Formula; Space group; System; Theory; Remark; Result
FeCo4; No. 71; (001) face, slab thickness = 6.3 Å; vdW-DF-cx; -; "electronic DOS in a window of about ±0.2 eV centered on the Fermi energy 1.129 states/eV per atom; DOS spin polarization near EF -71.83 %; largest atomic spin magnetic moment 2.679 μ_B"
CoNi3Si8; No. 221; neutral nickel-site vacancy, 24-atom supercell, referenced to the pure elements; DFT-PBEsol; -; ΔEf 2.62 eV
BN; -; (110) film, about 9 Å thick, with Ga for the outermost B; DFT (LDA); -; electronic DOS in a window of about ±0.2 eV centered on the Fermi energy 0.199 states/eV per atom
HfWTe8; No. 89; (100) face, slab thickness = 13.0 Å; PW91; doubtful: it includes the strain energy of another functional's geometry; surface formation energy 0.12 J m⁻²